bare Cu(111), ordered monolayer of the carboxylic acid C7H5F9O2 (R-COOH → RCOO* + ½ H2, R = 1H,1H,2H,2H-perfluorohexyl); optB88-vdW on rev-vdW-DF2 geometries (remark: this kind of calculation missed its lab check); most stable coverage by energy per molecule (among 2.6, 3.04 and 3.64) 3.64 molecules/nm²
hydroxylated monoclinic HfO$_2$($\bar{1}$11) with 2.3 terminal and 2.3 bridging OH/nm², reaction O-H* + HfCp2Me2 → O-Hf(C5H5)2Me* + CH4 (first ligand exchange), A = 1.31 nm² per surface cell; transition-state theory on rev-vdW-DF2//r2SCAN+rVV10 (remark: r2SCAN+rVV10 missed its lab check on barriers); common logarithm of the rate constant in s⁻¹ for the adsorbed reactant to cross the barrier at 100 °C 9.3; common logarithm of the rate constant in s⁻¹ for the adsorbed reactant to cross the barrier at 200 °C 10.1; common logarithm of the rate constant in s⁻¹ for the adsorbed reactant to cross the barrier at 300 °C 10.5; common logarithm of the rate constant in s⁻¹ for the adsorbed reactant to cross the barrier at 400 °C 10.9
monoclinic indium gallium zinc oxide (InGaZnO$_4$) [P2/m], Pt$_{Ga}$, Ga and Zn ordered in rows, charge +2, spin 1/2, about C1 symmetry, nucleus: O with 1 Pt at 1.91 Å, 1 Ga at 1.93 Å and 1 Zn at 2.13 Å, 1.91 Å from the atom with the most spin; HSE06 hybrid DFT; p contribution to the site's PAW-sphere spin magnetisation 0.110 electrons
cubic magnesium monoxide (MgO) [Fm$\bar{3}$m], Se$_{O}$, with 1 × 10²⁰ cm⁻³ of charge-neutral defects; r2SCAN + T-matrix and Boltzmann transport (remark: this method missed its lab check); ⟨τ$_{ph}$-def⁻¹⟩ at 2 THz (mass difference only) 0.72 ns⁻¹; ⟨τ$_{ph}$-def⁻¹⟩ at 3 THz (mass difference only) 5.2 ns⁻¹; ⟨τ$_{ph}$-def⁻¹⟩ at 4 THz (mass difference only) 31 ns⁻¹; ⟨τ$_{ph}$-def⁻¹⟩ at 6 THz (mass difference only) 180 ns⁻¹; ⟨τ$_{ph}$-def⁻¹⟩ at 8 THz (mass difference only) 31 ns⁻¹; ⟨τ$_{ph}$-def⁻¹⟩ at 12 THz (mass difference only) 18 ns⁻¹
amorphous SiO2 with 4.1 Si-CH3 per nm², band of the rock of CH3 bonded to Si (mixed with the motion of the slab's own bonds; the higher in wavenumber of 2 such; 11 modes per cell), in-plane cell area of 1.5 nm²; DFT (PBEsol) (remark: such values missed their lab check in r2SCAN+rVV10; one small patch, and a learned potential made the glass; less sure, as it couples to atoms that were held); harmonic vibrational frequency (intensity-weighted average) 787 cm-1
amorphous mixed oxide of indium, gallium and zinc in the atomic proportions 2:1:1, O atom (bonded to 1 In and 2 Ga; 3.25 Å from the defect) at an O vacancy holding one H (charge -1; as H on metal; the missing O was bonded to 2 In and 1 Ga; nearest metals Ga at 1.5 Å, In at 1.7 Å, In at 2.3 Å, Ga at 3.8 Å and In at 3.9 Å); r2SCAN meta-GGA (remark: such values missed their lab check; a learned potential made the glass; metals trap two of the electrons, and in HSE06 such forms are almost never as stable as charge +1); ¹⁷O NMR quadrupolar coupling parameter C_Q 4.88 MHz; asymmetry parameter of the nuclear quadrupole interaction 0.61
t-Hf$_{0.5}$Zr$_{0.5}$O$_2$:Ba (P42/nmc) with 3.12% Ba on the cation sublattice and 1.56% charge-compensating V_O on the O sublattice, in-plane lattice fixed to the polar phase's (111) plane at -2% biaxial strain, most stable orientation of this phase, one Zr$_{16}$Hf$_{15}$BaO$_{63}$ special quasirandom structure; r2SCAN+rVV10 (remark: the tetragonal cell is distorted, and is tetragonal only on average); density (ρ) 8.112 g/cm3; effective phonon frequency of the polar modes 269 cm-1
gaseous RuCl2(CO)3, name: tricarbonyldichlororuthenium; ωB97M-V//ωB97X-D3(BJ); root-mean-square orbital radius r$_{rms}$ of the excess electron (relaxed anion) 1.8 angstrom
gas-phase dissociation GaH3(PH3)⁻ (rearranged) → GaH3⁻ + PH3; ωB97M-V//ωB97X-D3(BJ) (remark: not checked against measurements); energy change on dissociation at 0 K 0.23 eV
Σ13 (320)[001] symmetric tilt grain boundary in bcc Nb; r2SCAN + Landauer transport (remark: this method missed its lab check); specific resistance 0.500 fΩ m²; ⟨R⟩, average electron reflection probability 48.5 %; areal Landauer conductance 0.9709 ×10¹⁵ S/m²
gaseous [(NbCl5)2]⁻, doublet, anion of: niobium pentachloride dimer; ωB97X-D3(BJ); lowest Hirshfeld atomic spin density among the Cl atoms -0.01; maximum Hirshfeld atomic spin population for Cl 0.08
gaseous GaI3, name: gallium triiodide; ωB97M-V//ωB97X-D3(BJ); vertical IP 9.67 eV
adsorbed Al(CH$_3$CH(CH$_2$)CH$_3$)F$_2$ on the mixed Al–Co-terminated (110) facet of CoAl; detailed balance with unit sticking on rev-vdW-DF2 (remark: this method missed its lab check on binding energies); log10 of the desorption rate constant in s⁻¹ at 200 °C -1.6; log10 of the desorption rate constant in s⁻¹ at 300 °C 1.9; log10 of the desorption rate constant in s⁻¹ at 400 °C 4.3
hexagonal elemental ruthenium (Ru) [P6$_3$/mmc], strained along the (0001) plane normal, no lateral cell relaxation; r2SCAN meta-GGA (remark: past the first instability in r2SCAN); energy relative to the unstrained structure at 9% tensile strain 183.7 meV atom⁻¹; energy relative to the unstrained structure at 12% tensile strain 302.8 meV atom⁻¹; energy relative to the unstrained structure at 15% tensile strain 437.7 meV atom⁻¹; energy relative to the unstrained structure at 18% tensile strain 581.0 meV atom⁻¹; energy relative to the unstrained structure at 21% tensile strain 725.9 meV atom⁻¹; energy relative to the unstrained structure at 24% tensile strain 867.8 meV atom⁻¹
amorphous mixed oxide of indium, gallium and zinc in the atomic proportions 4:1:1, O atom (bonded to 2 In and 1 Ga; 3.88 Å from the defect) at an O vacancy (charge 0; the missing O was bonded to 1 In, 1 Ga and 2 Zn; nearest metals Ga at 1.6 Å, In at 1.7 Å, Zn at 2.4 Å, Zn at 2.5 Å and Zn at 3.5 Å); r2SCAN meta-GGA (remark: such values missed their lab check; a learned potential made the glass); ¹⁷O NMR quadrupolar coupling parameter C_Q 4.95 MHz; asymmetry parameter of the nuclear quadrupole interaction 0.09
gaseous Zr(NH2)⁺, triplet, cation of: amidozirconium; ωB97X-D3(BJ); harmonic vibrational frequency of mode 1 of 6 (ascending order) 395 cm-1; harmonic vibrational frequency of mode 2 of 6 (ascending order) 623 cm-1; harmonic vibrational frequency of mode 3 of 6 (ascending order) 718 cm-1; harmonic vibrational frequency of mode 4 of 6 (ascending order) 1518 cm-1; harmonic vibrational frequency of mode 5 of 6 (ascending order) 3507 cm-1; harmonic vibrational frequency of mode 6 of 6 (ascending order) 3593 cm-1
a-Al$_2$O$_3$ slab with 7.2 surface OH per nm², reaction C3H9OSi* + H2 → C3H10OSi + H* at a full inhibitor layer of (dimethylamino)trimethylsilane (bound by SiMe3(NMe2) + H* → SiC3H9* + C2H7N; 2.7 per nm²), 1.11 nm² supercell, gas pressure 10 Pa; transition-state theory on HSE06-D3(BJ)//r2SCAN+rVV10 (remark: r2SCAN+rVV10 missed its lab check on layers' densities and losses; one patch of a glass that a learned potential made; the slab has a lower form); activation energy for reaction out of the adsorbed state from the Arrhenius equation at 250 °C 1.98 eV; log10(k/s⁻¹) from the adsorbed state at 250 °C -8.8; decadic logarithm of the reverse reaction rate constant, k in s⁻¹, at 250 °C 10.4; log10 of the reactive sticking probability at 250 °C -21.0
cyclo[CH2CH2CH2CH2CH2CH] adsorbed on N/Ti-terminated TiN(100); optB88-vdW//rev-vdW-DF2 (remark: the same calculation in rev-vdW-DF2 missed its lab check); formation energy referenced to gas-phase CH$_4$ and H$_2$ 4.03 eV
β-Si3N4 [P63/m], interstitial H, net spin 1 μB at charge 0 and 0 μB at charge -1, in a metastable form at charge -1; HSE06 hybrid DFT (remark: one charge is never the lowest (negative U); such values missed their lab check); structural relaxation energy of the q = 0 state from the atomic positions of the q = -1 state 2.06 eV; structural relaxation energy of the q = -1 state from the atomic positions of the q = 0 state 1.61 eV
H-transfer step from adsorbed AlHCl to the Co(0001) surface, AlHCl* → AlCl* + H*; r2SCAN+rVV10//rev-vdW-DF2 (remark: this method puts whole depositions too far uphill); ΔE$_{rxn}$ (species adsorbed separately) -0.88 eV
diamond cubic Si [Fd-3m], interstitial Zn, charge +1, spin 1/2, about Td symmetry; DD-PBE0 on HSE06 geometries (remark: probably depends on the cell's size); sum of Si atomic spin populations 0.82 electrons; sum of Zn atomic spin populations 0.18 electrons
amorphous mixed oxide of indium, gallium and zinc in the atomic proportions 2:2:1, Ga atom (bonded to 4 O; 3.18 Å from the defect) at interstitial H (charge -1; as a hydroxyl; nearest metals Ga at 2.7 Å, Zn at 2.7 Å, In at 2.9 Å, In at 2.9 Å and In at 3.1 Å); r2SCAN meta-GGA (remark: not checked against measurements; a learned potential made the glass; metals trap two of the electrons, and in HSE06 such forms are almost never as stable as charge +1; without the cell's charged background, about 0.2 eV higher per unit of positive charge; with the core hole its sign may differ); ΔE$_B$(Ga 1s, initial state) with respect to the pristine-film Ga average -0.03 eV; initial-state Ga 1s core-level shift (CLS) from the same atom's binding energy in the pristine structure 0.12 eV
reaction Rh(acac)(CO)2* → Rh(CH3C(O)CHC(CH2)O)(CO)2* + H* on Rh(111) precovered with 5.1 H per nm², 1.57 nm² cell, acac: acetylacetonate; rev-vdW-DF2; C-H bond length in the transition state (breaking bond) 1.42 angstrom; magnitude of the imaginary frequency at the transition state in the rigid-slab approximation 720 cm-1; Bader charge on the adsorbate in the transition state (net) -0.34 e; ΔZPE‡ (forward) -0.16 eV
hexagonal molybdenum monophosphide (MoP) [P$\bar{6}$m2], self-supporting film (orientation (0001), thickness 1.11 nm), 7 atomic layers, Mo-terminated on both sides, ordered F adlayer of 5.5 atoms/nm² on the top surface; RPBE on rescaled r2SCAN geometries (remark: functionals differ widely on its moments); DOS(E$_F$) normalised by the number of atoms in the conductor 0.961 states/(eV atom)